DFT results

Formula, Case, Functional, Remark, Single-point removal energy of neutral HfF(OH) with no geometry optimization [eV]
"amorphous HfO2 with 6.7 OH per nm², then modified (added HF: 1.7 per nm²)", "recoil ejection of HfF(OH) from the surface, center-of-mass impulse on HfF(OH) along the outward normal, with its Hf atom 2.06 Å below the highest atom and 4 Hf-O bonds to the substrate, cell area 1.19 nm², T = 0 K", RPBE on r²SCAN geometries, not checked against measurements; a learned potential made the glass, 13.70